DFT results

crystal, system, method, remark, result
monoclinic Ga₂O₃, "vanadium incorporated on the gallium sublattice, on Ga bonded to 6 O at 2.00 Å on average, magnetization 1 μB per cell at charge +1 and 2 μB per cell at charge 0", HSE06 hybrid DFT, such values missed their lab check, emission width at 0 K (electron capture at charge +1) 0.60 eV
cubic ZnS, Hf_Zn defect, DD-RSH-CAM, -, highest stable charge 2 e; lowest stable charge 0.00 e
self-trapped holes (a peroxide at charge +2) in amorphous Ga-Zn oxide (Ga:Zn = 1:1), "on atoms within a few Å of an O site at the top of the valence band, originally bonded to Ga at 1.85 Å, Zn at 1.92 Å, Zn at 2.04 Å", HSE06 hybrid DFT, "a learned potential made the glass; not checked against measurements, and a related check on crystals missed; a single hole may be bound too weakly; one site in one model; a lower form of another sort isn't counted", transition level below conduction band (+2/+1) 1.35 eV; transition level below conduction band (+1/0) 2.78 eV; transition level above valence band (+2/+1) 1.79 eV; transition level above valence band (+1/0) 0.36 eV
amorphous In-Zn oxide (In:Zn = 2:1), "In atom (neighbours O at 2.05, 2.18, 2.19, 2.24 and 2.56 Å; H at 1.79 Å; nearest metal Zn at 3.02 Å; 1.79 Å from the defect) at an O vacancy holding two H (charge 0; as two H on metals; the missing O was bonded to 4 In; nearest metals In at 1.9 Å, In at 2.1 Å, In at 2.4 Å, In at 2.6 Å and In at 3.4 Å)", LAK on r2SCAN geometries, "such values missed their lab check, which had only other elements; a learned potential made the glass", quadrupole coupling C_Q of ¹¹⁵In -352 MHz; field-gradient asymmetry η 0.58